DFT results

At the PET-OMat-S (machine-learned potential) level, NiCoMn₂P₂ (space group P2₁/m, #11) shows an atomic volume of 11 Å³ per atom. According to PBE, a (010)-oriented Ga₂InN₃ surface (space group Imm2, #44) (thickness t = 10.0 Å) has an E_vac − E_CBM of 5.0 eV.